First-principles data

clean TiN(100), reaction MoCl5 → MoCl4* + Cl* at a full inhibitor layer of 1-hexyne (bound by BuCCH → C6H9* + ½ H2; 5.6 per nm²), A = 1.78 nm², P = 10 Pa by transition-state theory on optB88-vdW//r2SCAN+rVV10 (remark: not checked against measurements; from a constrained structure, not a true saddle; the inhibitors move aside, over an unknown barrier; the rate leaves out the wait in a deeper state, so may be far too fast; the top may be a constrained point on the way into the layer; with estimated vibrations) => log10 kr (reverse reaction, kr in s⁻¹) at 400 °C -6.2, log10 of the reaction probability per surface collision at 400 °C -5.4
clean W(110), reaction SiH2(NEt2)2 → SiH(NEt2)2* + H* (SiH2(NEt2)2 = bis(diethylamino)silane) at a full inhibitor layer of aniline (bound by aniline → C6H6N* + ½ H2; 2.0 per nm²), A = 1.48 nm², P = 10 Pa by transition-state theory on optB88-vdW//r2SCAN+rVV10 (remark: not checked against measurements; from a constrained structure, not a true saddle; with estimated vibrations) => log10 kr (reverse reaction, kr in s⁻¹) at 250 °C 10.1, log10 of the reaction probability per surface collision at 250 °C 0.0
clean Ru(0001), reaction HfCp(NMe2)3 → C11H22HfN3* + H* (by C-H scission; HfCp(NMe2)3 = (cyclopentadienyl)tris(dimethylamido)hafnium) at a full inhibitor layer of ethanethiol (bound by EtSH → C2H5S* + ½ H2; 6.3 per nm²), A = 1.57 nm², P = 10 Pa by transition-state theory on optB88-vdW//r2SCAN+rVV10 (remark: not checked against measurements; a product has no bond to the surface, and might desorb; an unconfirmed saddle; with estimated vibrations) => log10 kr (reverse reaction, kr in s⁻¹) at 250 °C -0.9
a-HfO₂ with an OH site density of 6.7 sites/nm², reaction Hf(NEtMe)4 → HfC12H32N4(H)* (in which the surface's O-H bond parts, with what it took from the surface in brackets; Hf(NEtMe)4 = tetrakis(ethylmethylamido)hafnium) at a full inhibitor layer of acetic acid (bound by AcOH + OH* → C2H3O2* + H2O; 6.7 per nm²), less one molecule per cell,, A = 1.19 nm², P = 10 Pa by transition-state theory on rev-vdW-DF2//r2SCAN+rVV10 (remark: not checked against measurements; one patch of a glass that a learned potential made; with estimated vibrations) => log10 kr (reverse reaction, kr in s⁻¹) at 250 °C -1.9
bare Mo(110), reaction Ru(EtCp)2 → C14H17Ru* + H* (by C-H scission; Ru(EtCp)2 = bis(ethylcyclopentadienyl)ruthenium) at a full inhibitor layer of aniline (bound by aniline → C6H6N* + ½ H2; 2.6 per nm²), 1.54 nm² cell, gas at 10 Pa by transition-state theory on r2SCAN+rVV10 (remark: not checked against measurements; a product has no bond to the surface, and might desorb; an unconfirmed saddle; other bonds change too; with estimated vibrations) => log10 kr (reverse reaction, kr in s⁻¹) at 250 °C -1.9